Simulation summary

zinc-blende GaAs (F-43m), Mg on Ga's site next to O on As's site, in its lowest form at each charge
functional: r2SCAN meta-GGA
ΔV_rel (q = -2, EF = EV): -14.2 Å^3
relaxation volume in charge state -2 with the Fermi level at the conduction band minimum: -49.7 Å^3
lowest (most negative or least positive) strain derivative of the formation energy among defect orientations, (001) biaxial tension, charge state -2, Fermi level at the valence band maximum: 31 meV/%
largest (most positive) strain derivative of the formation energy among defect orientations, (001) biaxial tension, charge state -2, Fermi level at the valence band maximum: 158 meV/%
minimum ∂E_form/∂ε over orientations, uniaxial tension along [110] with lateral relaxation, charge state -2, Fermi level at Ev: -32 meV/%
formation energy change per unit tensile strain under [110] uniaxial stress, highest value over orientations, q = -2, EF at the valence band maximum: 95 meV/%

hafnium zirconate (HfZrO4) (No. 7), strontium–tungsten defect pair (Sr_Hf–W_Hf), an ordered alloy, in its lowest form at each charge
functional: r2SCAN meta-GGA
remark: not checked against measurements
ΔV_rel (q = -1, EF = EV): 10.6 Å^3
relaxation volume in charge state -1 with the Fermi level at the conduction band minimum: 8.5 Å^3

aluminium nitride (AlN), scandium–titanium defect pair (Sc_Al–Ti_Al), in its lowest form at each charge
functional: HSE06 hybrid DFT
remark: not checked against measurements
Ω_rel at q = 0: 11.4 Å^3
slope of the defect formation energy versus biaxial strain in the (001) plane (tensile positive) for charge state 0: -335 meV/%
minimum ∂E_form/∂ε over orientations, uniaxial tension along [100] with lateral relaxation, charge state 0: -132 meV/%
strain derivative of the defect formation energy for uniaxial stress along [100] (tensile strain positive), charge state 0, maximum over defect orientations: -112 meV/%

zinc-blende ZnS, aluminum–vacancy defect pair (Al_Zn–Vac_Zn), in its lowest form at each charge
functional: DD-r2SCAN
remark: not checked against measurements
ΔV_rel (q = -1, EF = EV): -8.8 Å^3
relaxation volume in charge state -1 with the Fermi level at the conduction band minimum: -18.6 Å^3
lowest (most negative or least positive) strain derivative of the formation energy among defect orientations, (001) biaxial tension, charge state -1, Fermi level at the valence band maximum: 29 meV/%
largest (most positive) strain derivative of the formation energy among defect orientations, (001) biaxial tension, charge state -1, Fermi level at the valence band maximum: 38 meV/%
minimum ∂E_form/∂ε over orientations, uniaxial tension along [110] with lateral relaxation, charge state -1, Fermi level at Ev: 12 meV/%
formation energy change per unit tensile strain under [110] uniaxial stress, highest value over orientations, q = -1, EF at the valence band maximum: 19 meV/%